DFT results

According to r²SCAN, Pr4O4TeSe (P4/mmm) (temperature: 300) has a largest eigenvalue of κ$_{lat}$ (r2SCAN, phonon BTE, T = 300 K) of 6.72 W m-1 K-1, an average lattice thermal conductivity κ$_L$ at 300 K without isotope scattering (Boltzmann transport equation, r2SCAN) of 5.12 W m-1 K-1, a four-phonon contribution to the total scattering rate of heat-carrying phonons at 300 K (BTE, r2SCAN) of 13 % and a mean free path above which phonons carry half of the heat at 300 K (Boltzmann transport, r²SCAN) of 7.0 nm.